First-principles data

| Compound | Symmetry | Functional | Remark | Mixing enthalpy with respect to P4/mmm Ta₃Co₂Cu and P4/mmm Nb₃Co₂Cu [meV per atom] |
|---|---|---|---|---|
| Co₂CuNbTa₂ | I4/mmm, #139 | BEEF-vdW | doubtful: it includes the strain energy of another functional's geometry | -6.134 |
| TaNb5Co4Cu2 | I4/mmm | BEEF-vdW | doubtful: it includes the strain energy of another functional's geometry | -4.392 |